Calculated properties

Calculations on Ba2SbTe [P21/c] (no spin) with r2SCAN yield a theoretical bandgap energy of 0.33 eV.

With PBE, we obtain for TbNiGa₂ [#65] (remark: 4f levels left out) a theoretical bandgap energy of 0.00 eV.

With HSE06, we obtain for (HClO)(BrClO) [#4] a theoretical bandgap energy of 3.07 eV.

With HSEsol, we obtain for Cs2MgBrCl3 [Pnma] a theoretical bandgap energy of 6.01 eV.